Calculated properties

HSE06 run on o-HfO2 (space group Pca21), In_Hf, charge +1, spin 1, about C1 symmetry, nucleus: O with 3 Hf at 2.11 to 2.25 Å and 1 O at 2.34 Å, 4.43 Å from the atom with the most spin (remark: a lower, rearranged state exists; the electron may be partly the host's own) finished: principal ¹⁷O hyperfine value (smallest in size) = 7.69 MHz, principal ¹⁷O hyperfine value (middle in size) = 9.17 MHz, principal ¹⁷O hyperfine value (largest in size) = -91.4 MHz, core-polarization part of the isotropic ¹⁷O hyperfine coupling = 28.9 MHz
HSE06 run on substitutional nitrogen (N_O) near the interface in an amorphous Al2O3-on-In3GaZn2O8 stack, both layers amorphous, a-In3GaZn2O8 side, 6.9 Å from interface 1, local coordination 1 Ga + 1 In + 2 Zn (remark: one site in one model; the glass itself may hold the carrier; includes a wider rearrangement of the stack; not converged with the cell's size; this method missed its lab check) finished: transition level above valence band of amorphous Al2O3 (+3/-1) = 1.62 eV, transition level below conduction band of amorphous Al2O3 (+3/-1) = 3.82 eV
rev-vdW-DF2 on r²SCAN+rVV10 geometries run on single Cl atom on free-standing graphene with a divacancy whose 4 edge carbons are substituted by N, permeation TS (remark: the spin state depends on the k-mesh) finished: net spin moment = 0.91 μB
HSE06 on r²SCAN geometries run on amorphous InGaZnO_x (In/Ga/Zn molar ratio 2/3/1), H atom (of a hydroxyl; nearest O at 1.005 and 1.63 Å; its O has In at 2.19 Å (which has 6 O), In at 2.20 Å (6 O), In at 2.32 Å (5 O)) at interstitial H (charge +1; as a hydroxyl; nearest metals Ga at 2.6 Å, Zn at 2.6 Å, In at 2.7 Å, In at 2.7 Å and In at 2.7 Å) (remark: such values missed their lab check, which had only other elements; a learned potential made the glass; the structure isn't a minimum in HSE06; includes a lasting rearrangement of the glass) finished: quadrupole coupling C_Q of ²H = 0.179 MHz, field-gradient asymmetry η = 0.06
rev-vdW-DF2 run on bare (0001)-oriented α-Al2O3 substrate, ordered monolayer of the carboxylic acid C8H8O2 (R-COOH → RCOO* + H*, R = benzyl, H* on a surface anion), grafting density 3.41 molecules/nm², 2 per simulation cell (remark: this kind of calculation missed its lab check; such tilts were far too large) finished: mean tilt of the tails from the surface normal = 75 degrees
ωB97M-V/SMD//B3LYP-D4 run on aqueous cleavage of the Si-O bond of Si(CH2OH)(OH)2-OSiH3 (a cluster model of a low-k film or a silane's monolayer) by OH⁻, 3 extra explicit H2O, [etchant] = 1 M, associative pathway (remark: this method missed its lab check) finished: electronic energy of the reactant complex relative to the separated reactants = -90.0 kJ/mol, electronic energy of the first transition state relative to the separated reactants (Si-O forms and H transfer) = -52.5 kJ/mol, electronic energy of the intermediate relative to the separated reactants (adduct) = -90.8 kJ/mol, electronic energy of the second transition state relative to the separated reactants (Si-O breaks) = -64.0 kJ/mol, electronic energy of the product complex relative to the separated reactants = -87.5 kJ/mol
ωB97M-V//ωB97X-D3(BJ) run on electron-impact fragmentation of Co(CF3)(CO)3 gas into the positive ion Co(CO)3⁺ and the negative ion CF3⁻ (remark: not checked against measurements; far from the other functionals; a ground state's spin is unsure) finished: thermochemical threshold energy at 0 K = 7.10 eV
r²SCAN+rVV10 run on EtSH adsorbed on bare anatase TiO2(001), associative (non-dissociative) adsorption at 0.78 nm⁻² (remark: the real surface's reconstruction is left out; the surface is metastable, as it has a lower form; at best metastable, as a reacted form is lower in r2SCAN+rVV10; a bond of the surface opens) finished: deformation energy of the surface = 0.45 eV, deformation energy of the adsorbate = 0.07 eV, interaction energy of the deformed adsorbate and surface = -1.64 eV, nonlocal dispersion term of the adsorption energy = -0.24 eV